Computed values

[r²SCAN] amorphous In-Zn-O with In:Zn = 1:2, Zn atom (bonded to 4 O; 2.94 Å from the defect) at an O vacancy with one H 2.9 Å away (charge -1; as H on metal; the missing O was bonded to 4 Zn; the metals nearest to the vacant site are Zn at 1.5 Å, Zn at 1.6 Å, Zn at 1.8 Å, Zn at 2.3 Å and Zn at 3.2 Å) (remark: such values missed their lab check; a learned potential made the glass; it may ionize in a larger cell; metals trap two of the electrons, and in HSE06 such forms are almost never as stable as charge +1): ⁶⁷Zn C_Q = 34.5 MHz, η (EFG) = 0.21
[LAK on r2SCAN geometries] amorphous InGaZnO_x (In/Ga/Zn molar ratio 1/1/4), Zn atom (neighbours O at 1.95, 1.96 and 2.00 Å; H at 1.58 Å; nearest metal Zn at 2.81 Å; 1.58 Å from the defect) at an O vacancy with one H 4.2 Å away (charge -1; as H on metal; the missing O was bonded to 4 Zn; the metals nearest to the vacant site are Zn at 1.5 Å, Zn at 1.7 Å, In at 2.1 Å, Zn at 2.7 Å and Zn at 3.3 Å) (remark: such values missed their lab check; a learned potential made the glass; it may ionize in a larger cell; metals trap two of the electrons, and in HSE06 such forms are almost never as stable as charge +1; the sign means little, as η is near 1): ⁶⁷Zn C_Q = 14.5 MHz, η (EFG) = 0.99
[LAK on r2SCAN geometries] amorphous Ga-Zn-O with Ga:Zn = 1:5, Zn atom (bonded to 3 O at 1.88 to 1.90 Å), defect-free, quenched sample 4 (remark: such values missed their lab check; a learned potential made the glass): ⁶⁷Zn C_Q = 57.7 MHz
[HSE06 on r2SCAN geometries] amorphous InGaZnO_x (In/Ga/Zn molar ratio 1/3/6), Zn atom (bonded to 4 O; 2.61 Å from the defect) at an O vacancy with one H 2.9 Å away (charge -1; as H on metal; the missing O was bonded to 1 Ga and 2 Zn; the metals nearest to the vacant site are Ga at 1.5 Å, Zn at 1.7 Å, Zn at 1.8 Å, Zn at 2.7 Å and Ga at 3.3 Å) (remark: such values missed their lab check; a learned potential made the glass; metals trap two of the electrons, and in HSE06 such forms are almost never as stable as charge +1): ⁶⁷Zn C_Q = 28.6 MHz